- rock-salt NaI(110)/TiO<sub>2</sub>(110) [P4<sub>2</sub>/mnm] heterostructure, fit 2: r2SCAN+rVV10 with HSE06 band edges valence offset (film less substrate) 1.22 eV, conduction offset (film less substrate) 2.31 eV